Simulation summary

With rev-vdW-DF2, we obtain for AlI2 adspecies on the Al termination of Al3Ta(110) a closest Al(ads)–Ta(surf) contact of 2.61 Å, a d_min(Al_ads-Al_surf) of 2.94 Å, a closest I(ads)–Al(surf) contact of 3.00 Å and an adsorbate Al–I bond length of 2.63 Å.